Simulation summary

Within LDA, Cu2In (space group Pnma) is found to have a computed E_gap of 0.00 eV.
Within PBE0, HfS6Ti2 (space group P-31m) is found to have a computed E_gap of 1.73 eV.